Simulation summary

At the r2SCAN level, tetragonal NdZnSbO in P4/nmm (temperature: 600, doping: 20) shows a conductivity mass with 10²⁰ electrons per cm³ at 600 K of 0.26 mₑ, a complexity factor with 10²⁰ electrons per cm³ at 600 K of 1.6, a peak power factor with electrons at 600 K for 10 fs along the best axis of 15.2 μW/(cm K²), a conductivity mass with 10²⁰ holes per cm³ at 600 K of 0.48 mₑ, a complexity factor with 10²⁰ holes per cm³ at 600 K of 3.2 and a peak power factor with holes at 600 K for 10 fs along the best axis of 55.0 μW/(cm K²).